DFT results

compound  space group  system  method  remark  result  experiment
BaSrLa2N2O2  R3m  1 + 1 superlattice  r²SCAN  -  hole eff. mass (directional harmonic avg.) 1.629 m_0  -
HgGeSe  Pmmn  -  r²SCAN  doubtful: it relaxed to a cell whose proportions differ from the given one's by over 8%  hole eff. mass (directional harmonic avg.) 0.308 m_0  -
ordered Ge0.25Si0.75  I-42d  -  SCAN  -  hole eff. mass (directional harmonic avg.) 0.199 m_0  -
HfZnO3  R3c  -  optB86b-vdW+U  doubtful  hole eff. mass (directional harmonic avg.) 1.775 m_0  -
CdPbSTe  R3m  -  LDA  -  hole eff. mass (directional harmonic avg.) 0.434 m_0  -
ordered Si0.5Ge0.5S2  P-3m1  1 + 1 superlattice  TM  -  hole eff. mass (directional harmonic avg.) 0.523 m_0  -
InHg2LiSe2S2  C2  1 + 1 superlattice  TASK  -  hole eff. mass (directional harmonic avg.) 0.414 m_0  -
ordered ZnSe0.5S0.5  P-4m2  2 + 2 superlattice  LDA  -  hole eff. mass (directional harmonic avg.) 0.263 m_0  -
SrBaCs2Sb2  Pccm  1 + 1 superlattice  LDA  -  hole eff. mass (directional harmonic avg.) 1.317 m_0  -
GaAlAg2S4  P3m1  1 + 1 superlattice  HSE06  -  hole eff. mass (directional harmonic avg.) 0.596 m_0  -
ZnMgSr2P2F2  P-4m2  1 + 1 superlattice  PBEsol  doubtful  hole eff. mass (directional harmonic avg.) 0.482 m_0  -
Nb2GaScO8  P2  1 + 1 superlattice  r²SCAN  doubtful  hole eff. mass (directional harmonic avg.) 2.183 m_0  -
Cu2C2N2SeS  P3m1  2 + 2 superlattice  PBEsol  -  hole eff. mass (directional harmonic avg.) 0.620 m_0  -
B2SbP  Pmc21  -  PBEsol  doubtful: the gap is so narrow that the bands may be inverted  hole eff. mass (directional harmonic avg.) 0.333 m_0  -
InSH  Pm  -  r²SCAN+D3(BJ)  -  hole eff. mass (directional harmonic avg.) 2.389 m_0  -
LaBr2I  P21/m  -  revTPSS  -  hole eff. mass (directional harmonic avg.) 0.937 m_0  -
CuLiSr2P2  Pmm2  1 + 1 superlattice  HSE12  -  hole eff. mass (directional harmonic avg.) 0.361 m_0; VRH shear modulus G 39.44 GPa; Young's modulus (Voigt–Reuss–Hill average) 95.67 GPa; Poisson's ratio (Hill) 0.213; polycrystalline P-wave velocity 5.234 km/s; polycrystalline transverse sound velocity 3.162 km/s  -
ordered Sc0.5In0.5N  Cmmm  1 + 1 superlattice  LDA  doubtful  hole eff. mass (directional harmonic avg.) 1.647 m_0  -
SnMgSbAs  Cc  -  r²SCAN  -  hole eff. mass (directional harmonic avg.) 0.142 m_0  -
zinc selenide  P42/mnm  -  HSE06  -  hole eff. mass (directional harmonic avg.) 0.373 m_0  ZnSe (zincblende, F-43m): hole mass = 0.6 m_e
PtCs2H2  I4/mmm  -  r²SCAN  doubtful  hole eff. mass (directional harmonic avg.) 1.278 m_0  -
Rb2SrCaAsP  Pmm2  1 + 1 superlattice  PBEsol  -  hole eff. mass (directional harmonic avg.) 0.902 m_0; VRH shear modulus G 9.63 GPa; Young's modulus (Voigt–Reuss–Hill average) 25.16 GPa; highest Γ-point phonon frequency of the simulation cell 226.6 cm^-1; Poisson's ratio (Hill) 0.307; polycrystalline P-wave velocity 3.293 km/s  -
CdMgRbCsSb2  Pm  2 + 2 superlattice  HSE06  -  hole eff. mass (directional harmonic avg.) 0.415 m_0; VRH shear modulus G 11.75 GPa; Young's modulus (Voigt–Reuss–Hill average) 29.07 GPa; Poisson's ratio (Hill) 0.237; polycrystalline P-wave velocity 2.718 km/s; polycrystalline transverse sound velocity 1.596 km/s  -
silver aluminum sulfide  P3m1  -  PBEsol  -  hole eff. mass (directional harmonic avg.) 0.692 m_0  -